Simulation summary

Within r²SCAN, LaCo₄Cu (P6̄m2) is found to have an energy width ΔE of the hyperbolic window of 0.00 eV and an average interband contribution to Im(ε) in the 800–2500 nm range of 44.